DFT results

DFT-r2SCAN gives PdNi3Ge2Si2 (space group Pm) (+2.4% biaxial strain in the (100) plane, other dimensions held) a density of states within about 0.2 eV of the Fermi level of 0.289 states/eV per atom.

vdW-DF2 gives CrNbS2Se2 (space group P2/m) (+2.4% strain applied along the [010] axis) a density of states within about 0.2 eV of the Fermi level of 0.383 states/eV per atom, a spin polarisation near the Fermi level of 23.41 % and a largest spin moment on one atom of 2.713 μB.

DFT-PBEsol predicts that L10 CoPd (ε_biax = +1% in the (001) plane) has a density of states within about 0.2 eV of the Fermi level of 1.284 states/eV per atom, a mean Fermi velocity of 3.171 10⁵ m/s, a spin polarisation near the Fermi level of -78.26 %, a largest spin moment on one atom of 1.900 μB, an energy relative to the unstrained cell of 2.361 meV/atom and a mean in-plane stress, positive in tension of 2.796 GPa. When unstrained CoPd (phase not stated) is measured, the ordered moment is 1.97 μB (for Co, neutron diffraction).

DFT-PBEsol gives ZrTiN2 (space group P4/mmm) (+1% biaxial strain in the (110) plane) a density of states within about 0.2 eV of the Fermi level of 0.415 states/eV per atom, a mean Fermi velocity of 7.330 10⁵ m/s, an energy relative to the unstrained cell of 4.186 meV/atom and a mean in-plane stress, positive in tension of 6.333 GPa.

DFT-PBE predicts that TaRuCo2 (space group P4/mmm) has a density of states within about 0.2 eV of the Fermi level of 1.066 states/eV per atom, a mean Fermi velocity of 3.149 10⁵ m/s, a shear modulus (Hill average) of 127.5 GPa, a Young's modulus (Hill average) of 328.1 GPa, an elastic constant C11 of 366.1 GPa and an elastic constant C12 of 232.2 GPa.

DFT-PBEsol predicts that Si2GeSn (space group P-6m2) (ε_biax = -1.2% in the (0001) plane) has a density of states within about 0.2 eV of the Fermi level of 0.142 states/eV per atom, an energy relative to the unstrained cell of 3.634 meV/atom and a mean in-plane stress, positive in tension of -1.953 GPa.

DFT-PBEsol predicts that NbWSi4 (space group Amm2) (ε_biax = -1.2% in the (010) plane) has a density of states within about 0.2 eV of the Fermi level of 0.572 states/eV per atom and a mean in-plane stress, positive in tension of -4.085 GPa.

DFT-r2SCAN gives HgPbTe2 (space group P4/mmm) a density of states within about 0.2 eV of the Fermi level of 0.332 states/eV per atom and a mean Fermi velocity of 5.987 10⁵ m/s.

DFT-r2SCAN predicts that PdNi3GeSi (space group P3m1) has a density of states within about 0.2 eV of the Fermi level of 0.531 states/eV per atom.

revTPSS gives ZrTaSiGe (space group Pmmm) (at 12 GPa) a density of states within about 0.2 eV of the Fermi level of 0.436 states/eV per atom.

DFT-r2SCAN gives Cd3SnS4 (space group Cmmm) a density of states within about 0.2 eV of the Fermi level of 0.112 states/eV per atom.

PW91 gives Pt5InP (space group P4/mmm) a density of states within about 0.2 eV of the Fermi level of 0.193 states/eV per atom.

DFT (LDA) predicts that SiC (space group P-6m2) has a density of states within about 0.2 eV of the Fermi level of 0.290 states/eV per atom and a mean Fermi velocity of 10.66 10⁵ m/s.

DFT-PBE predicts that Ti2SiGe (space group C2/m) (-3.6% biaxial (010) strain at constant perpendicular cell length) has a density of states within about 0.2 eV of the Fermi level of 0.482 states/eV per atom, an energy relative to the unstrained cell of 38.17 meV/atom and a mean in-plane stress, positive in tension of -11.99 GPa.

LAK gives La2AgPbSb4 (space group P-4m2) a density of states within about 0.2 eV of the Fermi level of 0.264 states/eV per atom.

WC gives MoPtSi (space group I4mm) (on the lattice of MoGeSi) a density of states within about 0.2 eV of the Fermi level of 0.851 states/eV per atom and a mean Fermi velocity of 3.933 10⁵ m/s.

DFT-r2SCAN predicts that NiAs-type TiAs (+1.6% biaxial (0001) strain at constant perpendicular cell length) has a density of states within about 0.2 eV of the Fermi level of 0.769 states/eV per atom, a mean Fermi velocity of 3.048 10⁵ m/s, an energy relative to the unstrained cell of 6.968 meV/atom and a mean in-plane stress, positive in tension of 3.759 GPa.

DFT (LDA) predicts that Cu3Ga (space group Pm-3m) has a density of states within about 0.2 eV of the Fermi level of 0.280 states/eV per atom and a mean Fermi velocity of 11.12 10⁵ m/s.

LAK gives MnNiAgAl (space group P4mm) a density of states within about 0.2 eV of the Fermi level of 0.550 states/eV per atom, a mean Fermi velocity of 3.984 10⁵ m/s, a spin polarisation near the Fermi level of -37.04 % and a largest spin moment on one atom of 3.699 μB.

DFT-PBEsol gives Nb4ZrC2N3 (space group P-6m2) (on the lattice of Nb4VC2N3) a density of states within about 0.2 eV of the Fermi level of 0.482 states/eV per atom.

DFT-PBE predicts that D03 Mg3La has a density of states within about 0.2 eV of the Fermi level of 0.518 states/eV per atom and a mean Fermi velocity of 5.426 10⁵ m/s.

DFT-PBE gives BaFe2HfO6 (space group P4/mmm) a density of states within about 0.2 eV of the Fermi level of 0.524 states/eV per atom, a spin polarisation near the Fermi level of -52.10 % and a largest spin moment on one atom of 1.843 μB.

optB88-vdW predicts that Hf3Nb3C4 (space group P3m1) (external pressure of 2.5 GPa) has a density of states within about 0.2 eV of the Fermi level of 0.507 states/eV per atom.

DFT-PBE predicts that In2Ga3PSb4 (space group R3m) (-1% biaxial strain in the (10-10) plane) (remark: doubtful: the k-mesh, or the interpolation on it, may be too coarse) has a density of states within about 0.2 eV of the Fermi level of 0.084 states/eV per atom.